DFT results

Hf3Ni6Zn2Ga (Immm) / r2SCAN / density of states within about 0.4 eV of the Fermi level: 0.636 states/eV per atom
TaPd5 (P2/m) / r2SCAN+SOC / density of states within about 0.4 eV of the Fermi level: 0.482 states/eV per atom
Fe6Co3Ni (Amm2) / LDA / density of states within about 0.4 eV of the Fermi level: 1.239 states/eV per atom / spin polarisation near the Fermi level: -31.20 % / largest spin moment on one atom: 2.436 μB
TeO2F2 (P4/mmm) / rVV10 / density of states within about 0.4 eV of the Fermi level: 0.096 states/eV per atom / highest zone-centre vibration of the computed cell: 862.4 cm⁻¹
CaLa2Pd3 (P4/mmm) / LDA / density of states within about 0.4 eV of the Fermi level: 0.632 states/eV per atom
Ti4CuAgAl6 (C2/m) / HSE06 / density of states within about 0.4 eV of the Fermi level: 0.338 states/eV per atom / shear modulus (Hill average): 79.41 GPa / Young's modulus (Hill average): 194.9 GPa / highest zone-centre vibration of the computed cell: 362.1 cm⁻¹ / Poisson's ratio (Hill average): 0.227 / longitudinal speed of sound in a polycrystal: 6.952 km/s
antiperovskite La3AlC / PBEsol / density of states within about 0.4 eV of the Fermi level: 0.810 states/eV per atom / shear modulus (Hill average): 35.38 GPa / Young's modulus (Hill average): 88.63 GPa / elastic constant C11: 110.5 GPa / elastic constant C12: 34.30 GPa / elastic constant C44: 33.68 GPa
BaLaZnIn3 (P3m1) / r2SCAN+SOC / density of states within about 0.4 eV of the Fermi level: 0.373 states/eV per atom
Mg2La4TlGaN2 (I4/mmm) / optPBE-vdW / density of states within about 0.4 eV of the Fermi level: 0.498 states/eV per atom / shear modulus (Hill average): 41.98 GPa / Young's modulus (Hill average): 104.5 GPa / highest zone-centre vibration of the computed cell: 390.4 cm⁻¹ / Poisson's ratio (Hill average): 0.245 / longitudinal speed of sound in a polycrystal: 4.420 km/s
Au10ZnAg (C2/m) / PBEsol / density of states within about 0.4 eV of the Fermi level: 0.282 states/eV per atom / shear modulus (Hill average): 29.76 GPa / Young's modulus (Hill average): 84.22 GPa / highest zone-centre vibration of the computed cell: 164.8 cm⁻¹ / energy of mixing from Au5Ag and Au5Zn in the Cmmm structure: -0.757 meV/atom / Poisson's ratio (Hill average): 0.415
Rb2NbF4 (Fmmm) / r2SCAN / density of states within about 0.4 eV of the Fermi level: 0.747 states/eV per atom / highest zone-centre vibration of the computed cell: 502.0 cm⁻¹
TaVNbRu (Imma) / r2SCAN / density of states within about 0.4 eV of the Fermi level: 0.602 states/eV per atom / highest zone-centre vibration of the computed cell: 285.8 cm⁻¹ / energy of mixing from Ta2NbRu and V2NbRu in the P4/mmm structure: 42.83 meV/atom
MnRh2Al3 (P4/mmm) / r2SCAN / density of states within about 0.4 eV of the Fermi level: 0.325 states/eV per atom / spin polarisation near the Fermi level: -1.81 % / largest spin moment on one atom: 3.024 μB
Ti4VCo (P4/mmm) / r2SCAN / density of states within about 0.4 eV of the Fermi level: 1.556 states/eV per atom / highest zone-centre vibration of the computed cell: 283.0 cm⁻¹
Ta2NbV3Mn6 (Cmmm), +3% biaxial strain in (010), no Poisson relaxation / mBEEF / density of states within about 0.4 eV of the Fermi level: 0.374 states/eV per atom
Nb2RuZn (P4/mmm) / r2SCAN+SOC / density of states within about 0.4 eV of the Fermi level: 0.727 states/eV per atom
MgTa2O5 (Cmcm) / r2SCAN+rVV10 / density of states within about 0.4 eV of the Fermi level: 0.123 states/eV per atom
SrAgGa3 (Fmm2) / PBEsol / density of states within about 0.4 eV of the Fermi level: 0.360 states/eV per atom / highest zone-centre vibration of the computed cell: 207.2 cm⁻¹
Pd3CuZn2 (P4/mmm) / r2SCAN+rVV10 / density of states within about 0.4 eV of the Fermi level: 0.262 states/eV per atom
Ag3Cu2 (Fmmm) / PBEsol / density of states within about 0.4 eV of the Fermi level: 0.274 states/eV per atom
SrZn2Pd3 (P6/mmm) / optB88-vdW / density of states within about 0.4 eV of the Fermi level: 0.316 states/eV per atom / highest zone-centre vibration of the computed cell: 240.1 cm⁻¹
SrMgPdGe2 (F222) / HISS / density of states within about 0.4 eV of the Fermi level: 0.287 states/eV per atom
Mn3ZnC (Pm-3m) / PBEsol (remark: doubtful: two programs disagree under PBEsol) / density of states within about 0.4 eV of the Fermi level: 0.919 states/eV per atom
CuZn3Te4 (P-43m) / r2SCAN / density of states within about 0.4 eV of the Fermi level: 0.445 states/eV per atom / shear modulus (Hill average): 17.27 GPa / Young's modulus (Hill average): 46.63 GPa / highest zone-centre vibration of the computed cell: 181.4 cm⁻¹ / Poisson's ratio (Hill average): 0.350 / longitudinal speed of sound in a polycrystal: 3.590 km/s